{"compound": "reconstructed amorphous SiO2 surface with free OH, with 5.5 HF/nm² added", "system": "recoil ejection of HF from the surface, 1.45 nm² cell at 0 K, HF (no covalent bonds to the surface, F 2.78 Å under the highest atom) kicked as a whole along the outward normal", "method": "r²SCAN molecular dynamics", "remark": "not checked against measurements; a learned potential made the glass", "estimated final outward KE of escaped HF following a recoil of 1.207 eV [eV]": 0.14, "estimated final outward KE of escaped HF following a recoil of 1.346 eV [eV]": 0.29}